First-principles data

tetragonal Sc4Rh8Zn2CdGa (I4/mmm)
functional: DFT (LDA)
DOS within ~0.4 eV of EF: 0.436 states/eV per atom

Cu2HgSnSe2S2 (Fmm2), -0.8% biaxial strain in the (001) plane
functional: DFT-r2SCAN
maximum distance from Cu to its first-shell neighbors: 2.430 Å
relative change in the (001) interplanar spacing: 1.058 %

Ba2Au4InSi3 (P-4m2)
functional: DFT-r2SCAN
computed band gap Eg: 0.00 eV

orthorhombic YAg (Cmcm)
functional: DFT-r2SCAN
density: 6.631 g cm⁻³
mean nearest-neighbour distance: 3.017 Å
lattice parameter along the a axis: 3.742 Å
cell length b: 10.99 Å
cell parameter along the c axis: 4.793 Å
average Ag-site bond length (9 nearest neighbors): 3.066 Å